compound & space group & theory & density of states within about 0.4 eV of the Fermi level [states/eV per atom] & spin polarisation near the Fermi level [%] & largest spin moment on one atom [μB] \\
\hline
manganese monoboride & I41/amd, no. 141 & HSE12 & 0.205 & -20.67 & 2.775 \\